| crystal | symmetry | system | theory | remark | IP [eV] |
|---|---|---|---|---|---|
| Zn₃CdS₃Te(010) | Cm | film 5.9 angstroms in thickness | DFT-PBEsol | - | 5.73 |
| Cu2HfSe3 | P21/m | sheet, 2 layers | DFT (LDA) | - | 5.02 |
| LaSF(112̄0) | P6̄m2 | film 16.4 angstroms in thickness | vdW-DF-cx | - | 5.19 |
| Hf₂CN₄(112̄0) | P3̄m1 | film 8.8 angstroms in thickness | optB88-vdW | - | 5.21 |
| TiMgLi₂O₄(100) | I4̄m2 | film 8.1 angstroms in thickness | r2SCAN+D3(BJ)-ATM | - | 6.04 |
| AgScFr₂Cl₆(110) | Fm3̄m | film 14.7 angstroms in thickness | DFT-HSE06 | - | 7.71 |
| TlAuS₂(100) | P4/mbm | film 11.1 angstroms in thickness | r2SCAN+SOC | - | 5.26 |
| SrO2 | Cmcm | (100) surface, 5.2 Å film | DFT-r2SCAN | - | 4.18 |
| Ti₂Ga₂O₇(010) | P2₁/c | film 14.7 angstroms in thickness | WC | - | 7.12 |
| ZnCd₅Se₆(101̄0) | P31m | film 19.1 angstroms in thickness | DFT-HSE06 | - | 6.24 |
| ZnSrO₂(100) | Pnma | film 8.7 angstroms in thickness | BEEF-vdW | - | 5.25 |
| Fr₅HF₄(110) | I4/m | film 13.7 angstroms in thickness | r2SCAN+D4+SOC | - | 3.19 |
| Ba2CdSb2 | Cmc21 | (100) surface, 9.7 Å film | DFT-HSE06 | - | 3.81 |
| Pt₂Sn₂TiSe₁₀ | C2/m | 2D sheet, 2-layer | r2SCAN+D3(BJ)-ATM | - | 5.83 |
| Y₂Ge₃N₄O₃(100) | P4̄2₁m | film 3.9 angstroms in thickness | DFT-PBEsol | - | 4.65 |
| HgGeS | - | (112̄0)-oriented film, thickness ≈ 9 Å, Sn substituted for the outermost Ge | SOGGA | - | 4.50 |
| ReCs₂FBr₅(100) | I4mm | film 14.9 angstroms in thickness | r2SCAN+D3(BJ) | not the ground state | 5.89 |
| SnCu₂Cl₆ | - | neutral Sn vacancy defect (Vac_Sn) in a sheet, periodic cell with 36 atoms | DFT-HSE06 | - | 6.21 |
| Al₂O₃(010) | C2/c | film 5.7 angstroms in thickness | DFT (LDA) | - | 7.15 |
| Hf3TiS3Se5 | Pm | sheet, 1 layer | r2SCAN+D3(BJ) | - | 5.92 |
| SrS3 | - | (100) film, about 13 Å thick, with Se for the outermost S | DFT-HSE06 | - | 5.98 |
| PdCsBr₃(110) | C2/c | film 6.3 angstroms in thickness | DFT (LDA) | - | 5.02 |
| GaAuS₂(010) | Cc | film 12.6 angstroms in thickness | HISS | - | 6.74 |
| TlNa₄I₅(010) | Immm | film 6.6 angstroms in thickness | DFT-r2SCAN | - | 5.98 |
| Zn₂Be₂MgS₅(112̄0) | R3m | film 5.5 angstroms in thickness | r2SCAN+D3(BJ) | - | 6.41 |
| CdK₂SiTe₄ | - | (100)-oriented film, about 13 Å thick, orientation given in the ordered crystal's axes, with sulfur in place of the outermost tellurium | DFT-HSE06 | - | 5.68 |
| TiCs₂F₆(110) | Fm3̄m | film 9.5 angstroms in thickness | DFT-PBEsol | - | 8.28 |
| CoSrTeO₅(110) | C2/c | film 10.4 angstroms in thickness | DFT-HSE06 | - | 6.05 |
| Pb₂CsCl₅(100) | Immm | film 8.7 angstroms in thickness | HLE16 | - | 8.03 |
| RaF2 | Fm-3m | (110) surface, 9.0 Å film | r2SCAN+SOC | - | 6.49 |
| PdRb₂P₂(100) | Cmcm | film 6.5 angstroms in thickness | HSEsol | - | 1.81 |
| Bi₂AsS₂(010) | C2/m | film 8.1 angstroms in thickness | DFT-PBEsol | - | 4.98 |